Task: estimate the PBEsol on r2SCAN+rVV10 geometries result for rutile TiO2 with 1 Sc for Ti and 1 P for Ti in 16 formula units (lowest arrangement found, stress-free, space group Fmm2, the ideal rutile cell's axes a ≤ b) (remark: this method missed its lab check).
Answer: ε$_{∞}$,aa 6.93, optical dielectric constant along the b axis 6.93 and ε$_{∞}$ along c 8.28

Q: What does GGA-PBEsol give for the Sr$_{5}$Zr$_{4}$O$_{13}$ member of the Ruddlesden-Popper homologous series (Cmc2_1 (No. 36), relaxed to zero stress, a ≤ b along the ideal RP parent axes) (remark: the same calculation in PBEsol on the r2SCAN+rVV10 structure missed its lab check)?
A: The ε$_{∞}$,aa is 4.51, the optical dielectric constant along the b axis is 4.51 and the ε$_{∞}$ along c is 4.46.

Q: What does PBEsol on r2SCAN+rVV10 geometries give for anatase-phase TiO$_{2}$ in which 4 Zn and 8 Ta replace Ti atoms in a cell of 12 formula units (lowest-energy configuration found, relaxed to zero stress, space group P-1, parent anatase axes with a ≤ b) (remark: this method missed its lab check)?
A: The ε$_{∞}$,aa is 4.87, the optical dielectric constant along the b axis is 5.00 and the ε$_{∞}$ along c is 4.59.